{"formula": "V2Ru2PtAu3", "sg": "Fmmm", "xc": "SevenNet-l3i5 (machine-learned potential)", "remark": "doubtful: the cell and its end members may not have kept one structure", "energy of mixing from VRuPt2 and VRuAu2 in the P4/mmm structure [meV/atom]": 9.081}